{"formula": "NbW2AlN4 (11-20) surface", "sg": "P3m1", "case": "6.0 Å film", "xc": "r2SCAN+SOC", "ionization potential [eV]": 3.68}
{"formula": "YWN3 (0 1 0) surface", "sg": "Ama2", "case": "7.2 Å film", "xc": "DFT (PBEsol)", "ionization potential [eV]": 4.72}
{"formula": "SnBiSe3 (0 1 0) surface", "sg": "P2_1/m", "case": "4.0 Å film", "xc": "r2SCAN+D3(BJ)+SOC", "ionization potential [eV]": 4.76}
{"formula": "chalcopyrite-ordered In0.5Ga0.5As (1 1 0) surface", "case": "12.5 Å film", "xc": "PBEsol+D3(BJ)", "ionization potential [eV]": 4.91}
{"formula": "LaSbP2 (0 1 0) surface", "sg": "Cm", "case": "11.9 Å film", "xc": "hybrid DFT (HSE06)", "ionization potential [eV]": 4.63}
{"formula": "CsBeF3 (0 0 1) surface", "sg": "P2_12_12_1", "case": "6.5 Å film", "xc": "TASK", "ionization potential [eV]": 7.47}
{"formula": "TiS3", "case": "sheet", "xc": "hybrid DFT (HSE06)", "ionization potential [eV]": 5.77}
{"formula": "SrSnS3 (11-20) surface", "sg": "R-3", "case": "6.8 Å film", "xc": "DFT (r2SCAN)", "ionization potential [eV]": 6.01}
{"formula": "NaAlP2Se6", "sg": "C2", "case": "sheet, 3 layers", "xc": "vdW-DF3-opt2", "ionization potential [eV]": 6.22}
{"formula": "KSnFBr2", "sg": "P2_1/m", "case": "two-dimensional crystal, 1 layer", "xc": "rVV10", "ionization potential [eV]": 6.03}
{"formula": "RbLaSe2", "sg": "R-3m", "case": "(11-20) surface, 4.4 Å film", "xc": "hybrid DFT (HSE06)", "ionization potential [eV]": 5.38}
{"formula": "In2AlAs3", "sg": "Cmc21", "case": "(110) surface, 12.4 Å film", "xc": "optB88-vdW", "ionization potential [eV]": 5.30}
{"formula": "CoPS (0 1 0) surface", "sg": "P2_1/c", "case": "8.0 Å film", "xc": "r2SCAN+rVV10", "ionization potential [eV]": 5.05}
{"formula": "PbClI (1 0 0) surface", "sg": "P4/nmm", "case": "14.2 Å film", "xc": "mBEEF", "ionization potential [eV]": 6.88}
{"formula": "Cd2HgS3 (11-20) surface", "sg": "P3m1", "case": "4.1 Å film", "xc": "PBE0@PBE", "ionization potential [eV]": 6.82}
{"formula": "Sc4CSn2", "sg": "I4/mmm", "case": "(001) surface, 14.8 Å film", "xc": "MS0", "ionization potential [eV]": 3.65}